First-principles data

1. ZrMoN2 (P-6m2), (11-20) surface, 4.4 Å film: DFT-PBEsol specific surface energy 2.48 J/m2
2. NaAgCl$_{2}$ (P4/mmm, #123): DFT-PBEsol lowest q = 0 optical phonon frequency ν$_{opt}$ (minus sign if imaginary) 49.63 cm⁻¹
3. ZnS, slab model of the (10$\bar{1}$0) surface, about 13 Å thick, with Te for the outermost S: DFT-PBEsol calculated E$_{g}$ (direct) 0.730 eV
4. hcp Al, (10$\bar{1}$0)-oriented surface, 12.3 Å film: DFT (r2SCAN) (remark: doubtful: it includes the strain energy of another functional's geometry) specific surface energy 0.89 J/m2 [expt.: Al (Fm-3m): mean surface energy 1.14 J/m² (at 23-32% of melting temperature, possibly oxidized surface, void annealing)]